hydroxylated monoclinic HfO2(-111), with 2.3 terminal OH and 2.3 bridging OH per nm², reaction BuSH → SBu* + H* (by S-H scission; BuSH = butanethiol), 1.31 nm² cell, gas at 10 Pa by transition-state theory on rev-vdW-DF2//r²SCAN+rVV10 (remark: this method missed its lab check on sticking probabilities; with estimated vibrations) → log10 of the surface reaction rate constant relative to the adsorbed state, k in s⁻¹, T = 250 °C 12.2